Simulation summary

Sc2SbTe5 [P-3m1]
functional: r2SCAN+rVV10
atomic volume: 31.3 A^3/atom

tetragonal SrMgAsF [P4/nmm]
functional: DFT-HSE06
atomic volume: 20.9 A^3/atom

orthorhombic strontium ruthenium antimonide (Sr₃RuSb₃) [Cmce]
functional: DFT-r2SCAN
atomic volume: 33.1 A^3/atom

tetragonal Mn₄CN [I4̄m2]
functional: optB86b-vdW
atomic volume: 10.2 A^3/atom

trigonal cobalt titanium nitride (CoTiN₂) [P3m1]
functional: DFT-r2SCAN
atomic volume: 10.1 A^3/atom

BaAuGaSe3 [P4/nmm]
functional: DFT-r2SCAN
atomic volume: 28.1 A^3/atom

monoclinic iron chromium telluride (FeCrTe₅) [P2₁/c]
functional: r2SCAN+rVV10
atomic volume: 26.3 A^3/atom

Ca2MgFeSi4O12 [C2]
functional: r2SCAN+U
atomic volume: 11.2 A^3/atom

rhombohedral iron molybdenum oxide (Fe₄Mo₃O₁₅) [R3]
functional: r2SCAN+U
atomic volume: 16.9 A^3/atom

monoclinic ErYO₂(SeO₄) [Cc]
functional: r2SCAN+rVV10
atomic volume: 12.7 A^3/atom

cubic intermetallic Mg₂CoCu₃ [P4̄3m]
functional: DFT-r2SCAN
atomic volume: 13.9 A^3/atom

Ni6MoO8 [Fm-3m]
functional: r2SCAN+U
atomic volume: 10.0 A^3/atom

hexagonal niobium molybdenum nitride (NbMo₃N₄) [P6₃mc]
functional: DFT-r2SCAN
atomic volume: 10.2 A^3/atom

rhombohedral strontium lutetium oxide (Sr₂Lu₂O₅) [R3̄m], nonmagnetic calculation
functional: DFT-r2SCAN
atomic volume: 14.6 A^3/atom

orthorhombic zirconium titanium niobium antimonide (Zr₂TiNbSb₂) [Immm]
functional: DFT-r2SCAN
atomic volume: 20.8 A^3/atom

trigonal Li₃GeS₂ [P3̄m1]
functional: DFT-r2SCAN
atomic volume: 17.8 A^3/atom

monoclinic BiCrBPTe₆ [P2₁]
functional: r2SCAN+rVV10
atomic volume: 27.3 A^3/atom

rhombohedral lanthanum manganese carbide (LaMn₃C) [R3̄m]
functional: DFT-r2SCAN
atomic volume: 15.5 A^3/atom

rhombohedral platinum sulfide (Pt₃S₂) [R3̄m]
functional: r2SCAN+rVV10
atomic volume: 17.1 A^3/atom

Ba4MgScRuMoO12 [Pmmn]
functional: r2SCAN+U+rVV10
atomic volume: 13.3 A^3/atom

monoclinic intermetallic TiW₂Ni [P2₁/m]
functional: DFT-r2SCAN
atomic volume: 14.6 A^3/atom

monoclinic PdAl₂O₄ (palladium aluminate) [C2/m]
functional: DFT-r2SCAN
atomic volume: 10.2 A^3/atom

triclinic Cr₂SiBi [P1̄]
functional: r2SCAN+rVV10
atomic volume: 17.7 A^3/atom

NbMn3Ir5 [R3]
functional: DFT-r2SCAN
atomic volume: 14.4 A^3/atom